MeNH2 adsorbed on Ru(0001), with a quarter layer of O in hcp hollows (2×2), coverage 0.99 × 10¹⁴ cm⁻², molecular state / RPBE (remark: not checked against measurements) / adsorption energy (negative if bound) -0.84 eV